Computed values

1. TiN(001)/amorphous HfO₂/TiN(001), Ti atom (bonded to 1 O at 2.05 Å and 5 N at 2.08 to 2.12 Å; bonded to the added O; 2.1 Å into the electrode from the electrode's outer plane) at O on N's site (in the electrode's outer plane) in a stack: LAK ΔSCF on r2SCAN geometries (remark: atoms' shifts narrowly missed their lab check; one small model of the interface; the stack has a lower, rebuilt form) core-level Ti 2p binding-energy shift (relative to the same atom without the defect) 0.12 eV
2. anatase O₂Ti [I4₁/amd], vanadium incorporated on the Ti sublattice, charge +1, atom: Ti with 6 O at 1.91 to 2.09 Å, 3.0 Å from the defect: PBEsol ΔSCF on r2SCAN geometries (remark: such values missed their lab check, which had only other elements) core-level Ti 2p binding-energy shift (relative to the perfect crystal) 0.07 eV